- WMoSi4 (Cmme): PET-OMat-S (machine-learned potential) enthalpy of formation -0.41 eV per atom
- MnP-type ZrTe, (001) surface, 14.0 Å thick: PET-OMAD-S (machine-learned potential) surface energy γ 1.09 J m-2
- SrZn2Sb2 (P-3m1), (11-20) surface, 4.6 Å film: DFT-PBE surface energy γ 0.37 J m-2
- wurtzite CuH, (10$\bar{1}$0) surface, 9.8 Å thick: PBE+D3 EA 3.77 eV